Simulation summary

crystal & case & method & remark & result \\
\hline
densified glassy SiO$_2$ with a single Co interstitial & charge +3, mean over cells' lowest sites & r2SCAN & the glass is a bond-switching model; charge or spin leaves the guest in some cells & QTAIM charge of Co 1.59 e; total magnetization 4 μB \\
a single V adatom on Rh(110) & - & transition-state theory on PBEsol & the same calculation in r2SCAN+rVV10 missed its lab check on barriers; the adatom is metastable, as it's lower once it enters or rearranges the surface; a lower route may have been missed; functionals disagree on its spin; the prefactor is assumed, and may be tenfold off & site-exchange rate per path with a top-layer atom, 25 °C 9.3e+06 s⁻¹; site-exchange rate per path with a top-layer atom, 100 °C 1e+08 s⁻¹; site-exchange rate per path with a top-layer atom, 250 °C 1.6e+09 s⁻¹; site-exchange rate per path with a top-layer atom, 400 °C 7.4e+09 s⁻¹ \\